Computed values

| Formula | System | Theory | Remark | Result |
|---|---|---|---|---|
| a-Si₂N₂O (NH₂: 1.7 nm⁻², OH: 3.4 nm⁻², NH: 3.4 nm⁻²) | reaction Ru(tmm)(CO)3 → Ru(tmm)(CO)2* + CO (Ru(tmm)(CO)3 = tricarbonyl(trimethylenemethane)ruthenium), 1.18 nm² cell | r2SCAN+rVV10 | this method missed its lab check on barriers; its edge-sharing tetrahedra may be unusually reactive; one patch of a glass that a learned potential made; the slab has a lower form | activation barrier (from the adsorbed state) 1.69 eV; transition-state energy (relative to the separated reactants) 0.96 eV |
| Ir(111)-(2×2) with 0.25 ML of O in fcc sites | Si atom (in H4NSi3; bonded to H and N, and to 2 Ir of the surface) of reacted trisilylamine (split into H4NSi3 (on Ir and O) and 5 × H (on Ir)), coverage 0.98 per nm² | PBEsol ΔSCF on r2SCAN+rVV10 geometries | its lab check passed, but had no case like this; other products may be lower | core-level Si 2p3/2 binding energy (from the Fermi level, calibrated to one measured line) 100.54 eV |